Y2SnC (yttrium tin carbide) in R-3m
functional: LDA
atomic volume: 21 Å³/atom

Pb3ZnSTe2Se in Pm, +2.4% uniaxial strain along [001], other dimensions held
functional: r²SCAN
strain energy: 2.439 meV/atom
uniaxial tensile stress (negative in compression): 0.983 GPa

Sc3As2S in Immm, at 5 GPa
functional: HSE06
remark: without LO-TO splitting
highest optical phonon frequency at Γ: 311 cm-1

NbPtCu4 in F-43m, +1.6% biaxial strain in the (110) plane
functional: MS-PBEl
atomic volume: 13 Å³/atom